DFT results

We ran r2SCAN on Zr6B4AsN3 (No. 187) and found that its ΔH_f is -1.36 eV atom⁻¹.

When MnIr5 (No. 10) is calculated with r2SCAN, the ΔH_f is -0.16 eV atom⁻¹.